Formula	System	Functional	Remark	Result
N2 on Hf/N-terminated HfN(100)	-	rev-vdW-DF2	the program warned about an electronic state	shortest bond from adsorbate N to surface Hf 2.23 Å; N-N bond length within the adsorbate 1.13 Å
atomic N adsorbed on aminated monoclinic HfO2(001), with 3.8 bridging NH2 and 3.8 bridging OH per nm²	0.95/nm² coverage	r²SCAN+rVV10	the surface is metastable, as it has a lower form; at best metastable, as a reacted form is lower in r2SCAN+rVV10; a bond of the surface opens	shortest bond from adsorbate N to surface Hf 2.13 Å; shortest bond from adsorbate N to surface O 1.34 Å; shortest hydrogen bond (O-H···N, from the surface's H to the acceptor) 2.26 Å